When UFeGa in P6̄2m is calculated with DFT-r2SCAN, the ΔHf is -0.13 eV/atom.